{"formula": "CsRb2Cu3(AsO4)2", "sg": "R-3m", "xc": "r2SCAN", "rigidity modulus [GPa]": 14, "Young modulus [GPa]": 35}
{"formula": "Cs5RbPtTe2", "sg": "Pm", "xc": "r²SCAN+rVV10", "rigidity modulus [GPa]": 6, "Young modulus [GPa]": 16}